Simulation summary

[PET-OMAD-S+D3(BJ) (machine-learned potential)] C7H5P [Pc, no. 7] (remark: doubtful: it relaxed to a cell whose proportions differ from the given one's by over 8%): V/N = 11.2 Å³/atom
[r²SCAN] Ni5In3 [Cmmm], -0.8% biaxial strain in the (010) plane: longest Ni bond length in the first coordination shell = 2.827 Å, strain component in the direction normal to (010) = 0.872 %
[r²SCAN] Lu2YLa3O9 [P3m1, no. 156], +1.5% strain along [0001], no Poisson relaxation: calculated VBM–CBM gap = 4.12 eV
[PBEsol+D3] LiO2I [P4_2/ncm, no. 138]: V/N = 13.4 Å³/atom
[GGA-PBEsol] FeMnNi3 [Cmcm], at 5 GPa (remark: doubtful: it relaxed to a cell whose proportions differ from the given one's by over 8%): average DOS within approximately ±0.2 eV of the Fermi level = 1.093 states/eV per atom, spin polarization around the Fermi energy = -1.40 %, maximum atom-resolved spin moment = 2.539 Bohr magnetons
[PET-OMat-S (machine-learned potential)] AlCdSbS [R3m, no. 160] (remark: without LO-TO splitting): top zone-centre optical mode = 395 cm⁻¹
[GGA-PBEsol] Pb2Pd9Ge [P-3m1, no. 164]: average DOS within approximately ±0.4 eV of the Fermi level = 0.437 states/eV per atom
[revTPSS] LuScGe2O7 [C2]: electron effective mass = 0.42 m_e